According to r2SCAN+U, Sr3Cu2Mo4O16 [P-4] has a calculated electronic band gap of 1.46 eV.
According to HSE06 with spin-orbit coupling, CuHgBeAlTe4 [I-4] has an offset of the lowest direct bandgap above the fundamental bandgap (HSE06 hybrid functional with spin–orbit interaction) of 0.05 eV and an Eg(HSE06) − Eg(HSE06+SOC) of 0.24 eV.
At the DFT-PBEsol level, a (102) slab of RhZr24O47 [P1] (remark: may be polar) shows a surface energy γ of 1.50 J/m2.
According to DFT (r2SCAN), BiCmV6O18 [P1] has a bulk modulus B of 34 GPa.
According to DFT (r2SCAN), a (31-1) slab of La2YB3O9 [C2/c] has an IP of 6.01 eV.
According to r2SCAN+rVV10, Pr2Os2I [P6_3/mmc] (remark: 4f moments left out) has a magnetic moment per atom of 0.00 Bohr magnetons per atom.
According to DFT (r2SCAN), CoNiBeSi [P2_1] has a modulus of rigidity of 116 GPa and an E-modulus of 292 GPa.
At the DFT (r2SCAN) level, Sr2B5O9(OH)·H2O [P1] shows a hole polaron level depth (ε_pol − E_VBM) of 2.69 eV and a stabilisation energy of the self-trapped hole relative to the delocalised hole of 1.16 eV.
At the DFT (r2SCAN) level, La3BiO7 [Cmcm] shows a modulus of rigidity of 65 GPa and an E-modulus of 167 GPa.
At the DFT (r2SCAN) level, Ni3PtGa3Al [R3] shows a formation energy from the elements of -0.52 eV atom⁻¹.
At the hybrid DFT (HSE06) level, Cs2HgSiTe4 [C2] shows a calculated electronic band gap of 1.97 eV.
According to DFT (r2SCAN), KSr3Ge2Ta2O12 [Pn-3m] has a mass per unit volume of 6.97 g/cm³, an energy relative to competing phases of 123 meV per atom, a cohesive energy of 5.91 eV atom⁻¹ and a DOS at the Fermi level of 0.28 per eV per atom.
According to DFT (r2SCAN), BaCu9Ge4 [I4/mcm] has a bulk modulus B of 114 GPa.
According to DFT (r2SCAN), YbSnCl4 [P2/m] has a mass per unit volume of 3.99 g/cm³, an energy relative to competing phases of 88 meV per atom and a cohesive energy of 3.58 eV atom⁻¹.
At the r2SCAN+rVV10 level, ordered Zr0.5Ti0.5Te2 [P2/m] shows a mass per unit volume of 6.18 g/cm³, an energy relative to competing phases of 15 meV per atom, a cohesive energy of 4.41 eV atom⁻¹ and a DOS at the Fermi level of 0.33 per eV per atom.
According to r2SCAN+rVV10, ordered BaCd0.5Zn0.5Te2 [I-42m] has a mean atomic volume of 32.3 Å³ per atom.
At the hybrid DFT (HSE06) level, TiGe3Si8N16 [Pm] shows a calculated min. direct gap of 3.56 eV, a calculated SOC-corrected band gap of 3.37 eV, a mass per unit volume of 3.82 g/cm³ and an energy relative to competing phases of 39 meV per atom.
At the DFT (r2SCAN) level, Ti15Sn4TcO40 [P-1] shows a modulus of rigidity of 103 GPa and an E-modulus of 263 GPa.
According to DFT (r2SCAN), the (0001) surface of TiNb2Co2NiSi3 [P3m1] (no spin) (remark: may be polar) has a surface energy γ of 2.36 J/m2.
According to DFT (r2SCAN), Mn8TaSi7N16 [I-4] has a largest local moment of 3.77 μB, a volume magnetization μ0M of 0.03 T and an energy of the lowest non-ferromagnetic order relative to the ferromagnetic state of -298 meV per magnetic atom.
At the optB86b-vdW level, In5O5(OH)Cl4 [P2_1/m] shows a mean atomic volume of 18.0 Å³ per atom.
According to DFT (r2SCAN), Y3Pd8Si8 [P4/mmm] has a magnetic moment per atom of 0.00 Bohr magnetons per atom.
According to r2SCAN+rVV10, MgCdSi2P4 [Pc] has a mean atomic volume of 20.9 Å³ per atom.
At the band alignment in G0W0 (on r2SCAN's bands) level, a (11-20) slab of rhombohedral lanthanum aluminium oxide (remark: about 1.3 eV less on a face of like energy) shows a G₀W₀ ionization energy (IE) of the lowest-energy facet of 8.03 eV and a G0W0 electron affinity of the most stable surface of 2.02 eV.